DFT results

LDA predicts that TiV (Cmmm) (lattice fixed to that of TiNb) has a net magnetic moment of 0.00 μB per atom.
PBEsol predicts that FePd (P-6m2) has a net magnetic moment of 1.56 μB per atom. As measured, FePd (disordered fcc, Fm-3m) has a saturation moment per atom of 1.5 μB (298 K, atomically disordered).
SCAN gives LaAgV2O6 (P4/mmm) (pressurized to 8 GPa) a net magnetic moment of 0.20 μB per atom.
PBEsol gives RuMn3S8 (R-3) a net magnetic moment of 0.25 μB per atom.
revPBE gives MnFePtAl (F-43m) a net magnetic moment of 1.01 μB per atom.
PBE predicts that MnPtTe2 (P-3m1) (uniaxial strain ε = -0.75% along [11-20]) has a net magnetic moment of 0.00 μB per atom.
LDA predicts that Heusler MnCo2Si (Fm-3m) has a net magnetic moment of 1.25 μB per atom. As measured, it has a saturation moment per atom of 1.25 μB (L2_1 Heusler).
PBE gives KFe2As2 (I4/mmm) a net magnetic moment of 0.35 μB per atom.
PBE gives TiCoMoAl (F-43m) a net magnetic moment of 0.73 μB per atom.
optB88-vdW predicts that Fe2PdPtNi4 (Pmm2) has a net magnetic moment of 1.15 μB per atom.
SCAN predicts that B2 CoAl (lattice fixed to that of CoFe) has a net magnetic moment of 0.08 μB per atom.
PBEsol predicts that Li2PbMoSe4 (Pmm2) (pressurized to 2 GPa) has a net magnetic moment of 0.16 μB per atom.
PBEsol predicts that CoAu2Cu (C2/m) has a net magnetic moment of 0.44 μB per atom.
HSE06 gives a sheet of VPtS2Se2 (on the lattice of SnPtS2Se2) a net magnetic moment of 0.17 μB per atom.
PBEsol predicts that KBiRu2O6 (Imm2) has a net magnetic moment of 0.28 μB per atom.
PBE+U gives CoV2P4O14 (P-1) a net magnetic moment of 0.05 μB per atom.
AM05 gives MnB2 (P6/mmm) (-1.5% biaxial strain in the (0001) plane) a net magnetic moment of 0.00 μB per atom. In the lab, unstrained MnB2 (AlB2 type, P6/mmm) shows a saturation moment per atom of 0.0633 μB.
PBE gives PdNi6 (R-3) (applied [1-100]–[0001] shear of +0.75%) a net magnetic moment of 0.61 μB per atom.
r²SCAN predicts that HfWTi2O8 (Cmmm) has a net magnetic moment of 0.17 μB per atom.
r²SCAN gives Ca2Mn7F18 (P-1) a net magnetic moment of 0.18 μB per atom.
r²SCAN predicts that Fe2CoNi3B6 (Amm2) has a net magnetic moment of 0.31 μB per atom.
PBEsol predicts that karelianite (V2O3) ((0001) biaxial strain, ε = +0.75%) has a net magnetic moment of 0.44 μB per atom.
HSE06 gives CrS (P63/mmc) (remark: not the ground state) a net magnetic moment of 1.62 μB per atom.
PBE gives LuScMn2O6 (P-3m1) a net magnetic moment of 0.79 μB per atom.